Sc6AsS5 (C2/m)
functional: r²SCAN, from the optical spectrum
Drude plasma frequency: 5.30 eV

KSbS2 (P21/c), (120) surface
functional: r²SCAN+rVV10
surface energy γ: 0.31 J/m²